Simulation summary

TiIrSn (F-43m) by the learned potential PET-OMATPES → energy of the lowest-lying other structure found minus that of the crystal (machine-learning interatomic potential at its own optimised geometries) 37 meV atom⁻¹
MnCo<sub>4</sub>P (P3m1, no. 156) by the learned potential PET-OMATPES → energy of the lowest-lying other structure found minus that of the crystal (machine-learning interatomic potential at its own optimised geometries) -21 meV atom⁻¹